compound & space group & system & theory & remark & defect formation enthalpy ΔHf [eV] \\
\hline
monoclinic HfS2Se2V & No. 8 & neutral sulfur vacancy (next to 2 Hf and 1 V), 36-atom supercell, referenced to the pure elements & rVV10 & - & 2.3 \\
trigonal AgCl6KRu & No. 149 & neutral helium interstitial, 27-atom supercell, referenced to the pure elements & DFT (PBEsol) & - & 0.1 \\
In4Ga4As3Sb5 & Pmm2 & neutral Sb vacancy (site 5 of 5), 32-atom cell, from the pure elements & DFT (PBEsol) & doubtful & 2.1 \\
monoclinic Al2GeO9Ti2 & No. 12 & neutral lithium interstitial, 56-atom supercell, referenced to the pure elements & r2SCAN meta-GGA & doubtful: the cell isn't fully relaxed & -1.5 \\
ScAl2Si & I-4m2 & neutral Sc vacancy, 36-atom cell, from the pure elements & r2SCAN meta-GGA & doubtful & 2.2 \\
monoclinic Al7CaCu2Y2 & No. 12 & neutral yttrium vacancy, 36-atom supercell, referenced to the pure elements & DFT (PBEsol) & - & 2.8 \\
monoclinic Al8Pd4Sr & No. 12 & neutral antisite palladium on the aluminum sublattice (10-fold site), 26-atom supercell, referenced to the pure elements & HSE06 hybrid DFT & doubtful: it includes the strain energy of another functional's geometry & -0.4 \\
tetragonal Al4NiPt2Ru & No. 139 & neutral antisite ruthenium on the aluminum sublattice, 32-atom supercell, referenced to the pure elements & DFT (PBEsol) & - & 2.3 \\
BaOsTeO6 & P312 & neutral Li interstitial, 27-atom cell, from the pure elements & SevenNet-0 (machine-learned potential) & - & -1.8 \\
tetragonal AgPtZr4 & No. 123 & neutral antisite silver on the zirconium sublattice (14-fold site), 24-atom supercell, referenced to the pure elements & r²SCAN+SOC & - & 1.0 \\
monoclinic Ge3Mo5Si3Ti5 & No. 8 & neutral antisite titanium on the molybdenum sublattice (4-fold site), 32-atom supercell, referenced to the pure elements & DFT (PBEsol) & - & -0.9 \\
gamma-VH2 & Fm-3m & neutral H vacancy, 24-atom cell, V-rich & DFT-LDA & - & 0.1 \\
trigonal ordered ZnS0.5Se0.25Te0.25 & No. 156 & neutral sulfur vacancy (site 1 of 4), 48-atom supercell, referenced to the pure elements & rev-vdW-DF2 & doubtful: it includes the strain energy of another functional's geometry & 3.4 \\
triclinic Ge2SbSe3 & No. 2 & neutral selenium vacancy (next to 3 Ge), 36-atom supercell, referenced to the pure elements & rVV10 & - & 1.4 \\
trigonal Se10Sn2TaTi2 & No. 156 & neutral titanium vacancy (site 1 of 2), 45-atom supercell, referenced to the pure elements & MACE-MPA-0 (machine-learned potential) & doubtful: it includes the strain energy of another functional's geometry & 4.3 \\
rhombohedral AlAs7Ga6 & No. 146 & neutral arsenic vacancy (site 1 of 3), 42-atom supercell, referenced to the pure elements & r2SCAN meta-GGA & doubtful & 3.9 \\